formula; system; theory; remark; initial-state term of the Al 2p XPS chemical shift, measured from the mean peak position within the amorphous Al2O3 layer of the model without the defect [eV]; core-hole screening part of the aluminum 2p XPS peak shift from the mean position inside the defect-free amorphous Al2O3 layer [eV]
β-Ga2O3(-201) capped with amorphous Al2O3; "Al atom (bonded to 4 O at 1.80 to 1.88 Å; 1.9 Å from the defect's centre; 4.1 Å into the amorphous Al2O3 from the interface) at an O vacancy (charge +1; spin moment 1 μB; 4.4 Å into the amorphous Al2O3 from the interface) in a stack"; PBEsol ΔSCF on HSE06 geometries; "atoms' shifts narrowly missed their lab check; one small model of the interface; the glass has partly ordered; the frozen core made Al's shifts 12% off in test molecules"; 0.69; -0.59